Computed values

KAg2VO4 in I-42m, tetragonal, neutral vacancy on the vanadium sublattice (v_V), 32-atom simulation cell
functional: LDA
remark: doubtful
net spin magnetic moment per cell: 0.281 Bohr magnetons
maximum spin magnetic moment on a single atom: 0.016 Bohr magnetons

epsilon-In2S3(10-10), t_film = 7.6 Å
functional: sX-LDA
calculated lowest direct band-gap energy E_dir: 2.093 eV
experimental value: bulk In2S3 (β, tetragonal, spinel type, I41/amd): smallest direct gap 2.03 eV

ordered Na0.75Li0.25I in Cmmm, orthorhombic, neutral vacancy on the Li sublattice (V_Li), relative to the pure elements, supercell of 32 atoms
functional: HSE06
remark: doubtful: it includes the strain energy of another functional's geometry
formation energy: 4.0 eV

KCr3O8 in P-1, neutral Cr vacancy (4-fold site), 36-atom cell
functional: PBEsol
remark: doubtful: it relaxed to a cell whose proportions differ from the given one's by over 8%
net spin magnetic moment per cell: 3 Bohr magnetons
maximum spin magnetic moment on a single atom: 1.909 Bohr magnetons

ordered InP0.625As0.375 in P3m1, trigonal, neutral vacancy on the In sublattice (V_In) (site 6 of 8), relative to the pure elements, supercell of 48 atoms
functional: HSE06
remark: doubtful: it includes the strain energy of another functional's geometry
formation energy: 4.9 eV

Hf3PdNiSi3 in Amm2, orthorhombic, neutral Pd antisite on the Hf site (Pd_Hf) (next to 6 Hf, 4 Pd and 5 Si), relative to the pure elements, supercell of 48 atoms
functional: TM
remark: doubtful: it includes the strain energy of another functional's geometry
formation energy: 1.7 eV

Au4Cu2ZrPbTe8 in Amm2, orthorhombic
functional: PBEsol
volume per atom: 30 Å3/atom

ordered HgS0.5Te0.5 in I-42d, tetragonal
functional: HSE06
calculated energy band gap: 0.0 eV

PdAl4Si(110) in I41/amd, tetragonal, t_film = 6.3 Å
functional: HSE06
electronic density of states near the Fermi level (within about 0.2 eV): 0.292 states/eV per atom

TaVP2O10 in P4mm, tetragonal
functional: PBEsol
relative permittivity εr (electronic contribution, averaged over directions): 4.581
isotropically averaged refractive index n(λ → ∞): 2.140

KV2Cl6 in P-31m, trigonal
functional: MS-PBEl
magnetic moment per atom: 0.6 μB per atom

Ti4Cu3Al in P4mm, tetragonal
functional: PBEsol
electronic density of states near the Fermi level (within about 0.4 eV): 0.581 states/eV per atom

Ni2Co3Cu3Al8 in Amm2, orthorhombic
functional: r²SCAN
electronic density of states near the Fermi level (within about 0.4 eV): 0.430 states/eV per atom
enthalpy of mixing ΔH_mix from the Cmmm end members NiCu3Al4 and NiCo3Al4: 7.466 meV per atom

MgCrF6 in P312, trigonal
functional: r²SCAN
enthalpy of formation: -3.1 eV/atom

CrAlSe3 in P21/m, monoclinic, free-standing 2D crystal, 1 monolayer
functional: LDA
calculated energy band gap: 0.8 eV

Ti3InN in C2/m, monoclinic
functional: PET-OMAD-S (machine-learned potential)
modulus of rigidity (Hill average): 63.76 GPa
E_VRH: 164.2 GPa
Poisson's ratio (Voigt–Reuss–Hill average): 0.288
longitudinal acoustic velocity (polycrystalline average): 5.894 km/s
speed of sound (shear waves, polycrystal): 3.218 km/s
elastic-constant Debye temperature TD: 436.2 K

ZnSe(100) in Pmmn, orthorhombic, t_film = 6.0 Å
functional: PBEsol
calculated energy band gap: 1.9 eV
experimental value: bulk ZnSe (F-43m): band gap 2.71 eV (direct)

In2Al in C2/c, (001) surface, 11.1 Å film
functional: MGGAC
remark: doubtful
electronic density of states near the Fermi level (within about 0.2 eV): 0.460 states/eV per atom

K3AgAu2As2 in C2/m, monoclinic
functional: PBEsol+D3(BJ)
remark: doubtful: it includes the strain energy of another functional's geometry
enthalpy of mixing ΔH_mix from the R-3m end members K3Au3As2 and K3Ag3As2: -8.140 meV per atom

CsLaSTe in R3m, (11-20) surface, 8.9 Å film
functional: PET-MAD-S 1.6 (machine-learned potential)
E_surf: 0.5 J m-2

Zr6Co6Li2Ni in Immm
functional: SOGGA
remark: doubtful: it includes the strain energy of another functional's geometry
enthalpy of mixing ΔH_mix from the Immm end members Zr2Co2Li and Zr2Co2Ni: -1.391 meV per atom

BaSrSnO4 in Cmcm, orthorhombic
functional: LDA
remark: doubtful: it includes the strain energy of another functional's geometry
enthalpy of formation: -2.7 eV/atom

rhombohedral BiAlO3 in R3c, Cu substituting for Bi, 1 in 8
functional: PBEsol
net spin magnetic moment per cell: 2 Bohr magnetons
maximum spin magnetic moment on a single atom: 0.742 Bohr magnetons

Mo2C in P-31m, Ag substituting for Mo, 1 in 18
functional: r²SCAN
electronic density of states near the Fermi level (within about 0.4 eV): 0.555 states/eV per atom

Hf2InC in R3m, rhombohedral, Ti replacing Hf (Ti_Hf) (site 1 of 2), on 1 of 14 sublattice sites
functional: PBEsol
electronic density of states near the Fermi level (within about 0.4 eV): 0.316 states/eV per atom

YScRhPd in Imm2, orthorhombic
functional: PBEsol
electronic density of states near the Fermi level (within about 0.4 eV): 0.580 states/eV per atom
modulus of rigidity (Hill average): 33.89 GPa
E_VRH: 93.04 GPa
enthalpy of mixing ΔH_mix from the Fm-3m end members Sc2RhPd and Y2RhPd: 34.22 meV per atom
Poisson's ratio (Voigt–Reuss–Hill average): 0.373
longitudinal acoustic velocity (polycrystalline average): 4.650 km/s

ordered W0.5Mo0.5S0.5SeTe0.5 in P3m1, trigonal
functional: MS0
calculated gap between the highest occupied and lowest unoccupied levels: 0.000 eV

ordered WSe0.5Te1.5 in P21/m, monoclinic, free-standing 2D crystal, 2L
functional: HSE06
calculated lowest direct band-gap energy E_dir: 1.475 eV

NbCrTe5(100) in P21/m, monoclinic, t_film = 8.8 Å
functional: PBEsol
electronic density of states near the Fermi level (within about 0.2 eV): 0.683 states/eV per atom
spin polarization around the Fermi energy: 44.99 %
maximum spin magnetic moment on a single atom: 2.343 Bohr magnetons

AlGe2Sb in I-42d
functional: HSE06
conduction-band effective mass: 0.15 mₑ

α-Ga4GeO8 in C2/m, monoclinic, P replacing O (P_O) (next to 1 Ga and 2 Ge), on 1 of 24 sublattice sites
functional: HSE06
calculated largest spacing between adjacent energy levels near the Fermi level: 2.020 eV
calculated gap between the highest occupied and lowest unoccupied levels: 2.020 eV
net spin magnetic moment per cell: 1 Bohr magnetons
maximum spin magnetic moment on a single atom: 0.450 Bohr magnetons

CeRuSn(010) in C2/m, monoclinic, t_film = 9.5 Å
functional: r²SCAN+rVV10
E_surf: 1.4 J m-2